DFT results

r²SCAN+rVV10 with PBEsol's Born charges and ε∞ run on Al/F co-substituted rutile TiO2 (1 Ti-site Al and 1 O-site F per 8 f.u.), single-domain epitaxial (001) film at 0 K, biaxial strain of +2%, fixed cell, most stable of the arrangements tested, Cm phase, ideal rutile frame with a ≤ b (remark: this method missed its lab check; the cell is polar, so this may be a frozen ferroelectric's response; undoped rutile TiO2 comes out much too soft) finished: out-of-plane ε_r between E = −1 and +1 MV/cm = 133, out-of-plane ΔP at 1 MV/cm (stiffer polarity) = 10.21 μC cm⁻², dielectric energy storage density under 1 MV/cm perpendicular to the film for the stiffer field sign = 4.63 J/cm³
PBEsol run on perovskite-phase SrZrO3, (001) film coherently strained by -2% in plane, P21/m, pseudocubic frame with a ≤ b, monodomain at 0 K and fixed strain (remark: not checked against measurements) finished: out-of-plane ε_r between E = −1 and +1 MV/cm = 46.2, out-of-plane induced polarization at 1 MV/cm = 4.00 μC cm⁻², out-of-plane energy storage density at 1 MV/cm = 1.95 J/cm³
PBEsol run on Ba2HfO4 (Ruddlesden-Popper), film with -2% biaxial strain in the (001) plane, I4/mmm symmetry, ideal Ruddlesden-Popper frame with a ≤ b, single-domain state at constant strain and 0 K (remark: not checked against measurements) finished: out-of-plane ε_r between E = −1 and +1 MV/cm = 22.6, out-of-plane induced polarization at 1 MV/cm = 1.91 μC cm⁻², out-of-plane energy storage density at 1 MV/cm = 0.97 J/cm³
r²SCAN+rVV10 with PBEsol's Born charges and ε∞ run on periodically repeated stack of (001)-oriented TiO2 and ZrO2 layers on a common anatase lattice, 3 and 1 cation planes in turn, stress-free, space group C2, the ideal anatase cell's axes a ≤ b, single domain at 0 K and fixed strain (remark: this method missed its lab check; the cell is polar, so this may be a frozen ferroelectric's response; its symmetry isn't settled) finished: dielectric constant perpendicular to the layers from a finite difference between ±1 MV/cm = 23.9, field-induced out-of-plane polarization at 1 MV/cm = 2.03 μC cm⁻², dielectric energy density under a field of 1 MV/cm applied normal to the layers = 1.01 J/cm³